Formula; Symmetry; Method; E_f [eV atom⁻¹]
GaNi₂RhSc₄; R3̄m; r2SCAN; -0.67